Mg2Sn9O13 (C2/m, No. 12) by r2SCAN meta-GGA => photon-energy span of the optically clear window above the lowest-lying plasmon mode 0.00 eV, width of the energy window where the principal components of Re ε differ in sign 1.02 eV, chroma 14, CIELAB lightness 67, red–green coordinate a* -8, b* color value (+ yellow, − blue) 12
Y4ZrN5 (I4/m) by r2SCAN meta-GGA => photon-energy span of the optically clear window above the lowest-lying plasmon mode 0.82 eV, width of the energy window where the principal components of Re ε differ in sign 0.00 eV, chroma 20, CIELAB lightness 46, red–green coordinate a* -7, b* color value (+ yellow, − blue) -19
Sr3Pd2P3 (P-62m, No. 189) by r2SCAN meta-GGA => photon-energy span of the optically clear window above the lowest-lying plasmon mode 0.00 eV, width of the energy window where the principal components of Re ε differ in sign 0.58 eV, chroma 12, CIELAB lightness 61, red–green coordinate a* -7, b* color value (+ yellow, − blue) -9
Ba3CrS5 (P63/mcm) by r2SCAN meta-GGA => photon-energy span of the optically clear window above the lowest-lying plasmon mode 0.07 eV, width of the energy window where the principal components of Re ε differ in sign 1.26 eV, chroma 4, CIELAB lightness 52, red–green coordinate a* -4, b* color value (+ yellow, − blue) -2
Bi2IrO6 (P4_2/mnm, No. 136) by r2SCAN meta-GGA => photon-energy span of the optically clear window above the lowest-lying plasmon mode 0.00 eV, width of the energy window where the principal components of Re ε differ in sign 0.00 eV, chroma 12, CIELAB lightness 51, red–green coordinate a* -6, b* color value (+ yellow, − blue) -10
Ga3Se4 (P-43m, No. 215) by r²SCAN+rVV10 => photon-energy span of the optically clear window above the lowest-lying plasmon mode 0.00 eV, width of the energy window where the principal components of Re ε differ in sign 0.00 eV, chroma 19, CIELAB lightness 44, red–green coordinate a* -3, b* color value (+ yellow, − blue) -19
Y5S6 (C2/m) by r²SCAN+rVV10 => photon-energy span of the optically clear window above the lowest-lying plasmon mode 1.14 eV, width of the energy window where the principal components of Re ε differ in sign 0.00 eV, chroma 56, CIELAB lightness 51, red–green coordinate a* 44, b* color value (+ yellow, − blue) 35
CuSn4S8 (F-43m, No. 216) by r2SCAN meta-GGA => photon-energy span of the optically clear window above the lowest-lying plasmon mode 0.60 eV, width of the energy window where the principal components of Re ε differ in sign 0.00 eV, chroma 3, CIELAB lightness 57, red–green coordinate a* -1, b* color value (+ yellow, − blue) -3
Y4Sb3Te (Pmmm, No. 47) by r²SCAN+rVV10 => photon-energy span of the optically clear window above the lowest-lying plasmon mode 0.00 eV, width of the energy window where the principal components of Re ε differ in sign 0.00 eV, chroma 3, CIELAB lightness 67, red–green coordinate a* -3, b* color value (+ yellow, − blue) -1
K3Ta12O31 (Pm) by r2SCAN meta-GGA => photon-energy span of the optically clear window above the lowest-lying plasmon mode 2.75 eV, width of the energy window where the principal components of Re ε differ in sign 0.51 eV, chroma 3, CIELAB lightness 46, red–green coordinate a* 0.00, b* color value (+ yellow, − blue) -3
NaSc2S3 (P-3m1, No. 164) by r2SCAN meta-GGA => photon-energy span of the optically clear window above the lowest-lying plasmon mode 0.00 eV, width of the energy window where the principal components of Re ε differ in sign 0.78 eV, chroma 23, CIELAB lightness 39, red–green coordinate a* 5, b* color value (+ yellow, − blue) -23
Ba4Te2I3 (P-3m1) by r2SCAN meta-GGA => photon-energy span of the optically clear window above the lowest-lying plasmon mode 2.08 eV, width of the energy window where the principal components of Re ε differ in sign 0.37 eV, chroma 9, CIELAB lightness 38, red–green coordinate a* -2, b* color value (+ yellow, − blue) -9
RbSrNb2O6 (P4/mmm, No. 123) by r²SCAN+rVV10 => photon-energy span of the optically clear window above the lowest-lying plasmon mode 2.30 eV, width of the energy window where the principal components of Re ε differ in sign 0.00 eV, chroma 24, CIELAB lightness 20, red–green coordinate a* -1, b* color value (+ yellow, − blue) -24
ZrTi7N8 (Fm-3m) by r2SCAN meta-GGA => photon-energy span of the optically clear window above the lowest-lying plasmon mode 0.00 eV, width of the energy window where the principal components of Re ε differ in sign 0.00 eV, chroma 53, CIELAB lightness 88, red–green coordinate a* -5, b* color value (+ yellow, − blue) 53
Li2AuSn (F-43m, No. 216) by r2SCAN meta-GGA => photon-energy span of the optically clear window above the lowest-lying plasmon mode 0.18 eV, width of the energy window where the principal components of Re ε differ in sign 0.00 eV, chroma 51.1, CIELAB lightness 67, red–green coordinate a* 49, b* color value (+ yellow, − blue) 14
Sr2Y3Te6 (C2/m, No. 12) by r²SCAN+rVV10 => photon-energy span of the optically clear window above the lowest-lying plasmon mode 1.46 eV, width of the energy window where the principal components of Re ε differ in sign 0.04 eV, chroma 13, CIELAB lightness 56, red–green coordinate a* -1, b* color value (+ yellow, − blue) -13
BaAlGeF (P4/nmm, No. 129) by r2SCAN meta-GGA => photon-energy span of the optically clear window above the lowest-lying plasmon mode 0.06 eV, width of the energy window where the principal components of Re ε differ in sign 0.15 eV, chroma 14, CIELAB lightness 65, red–green coordinate a* 2, b* color value (+ yellow, − blue) -13
TaMoSe4 (P-6m2, No. 187) by r2SCAN meta-GGA => photon-energy span of the optically clear window above the lowest-lying plasmon mode 0.18 eV, width of the energy window where the principal components of Re ε differ in sign 0.25 eV, chroma 6, CIELAB lightness 68, red–green coordinate a* -5, b* color value (+ yellow, − blue) -3
Cu5S4 (I-42m, No. 121) by r²SCAN+rVV10 => photon-energy span of the optically clear window above the lowest-lying plasmon mode 0.26 eV, width of the energy window where the principal components of Re ε differ in sign 0.00 eV, chroma 58, CIELAB lightness 49, red–green coordinate a* 58, b* color value (+ yellow, − blue) -1